First-principles data

At the PET-OMat-S (machine-learned potential) level, TiHfCo2Si2 (titanium hafnium cobalt silicide) [P21/m] shows a lowest optical phonon frequency at Γ (imaginary shown as negative) of 108.8 1/cm.
At the LDA level, InGaS2 [P-6m2] shows a ΔHf of -0.6 eV per atom.
According to PET-OMAD-S+D3(BJ) (machine-learned potential), ScB7N8 [Cm] has a bulk modulus B0 of 154 GPa.
At the MACE-MPA-0 (machine-learned potential) level, CaPbO3 (calcium lead oxide) [I4/mcm] shows a V/N of 14 A^3/atom.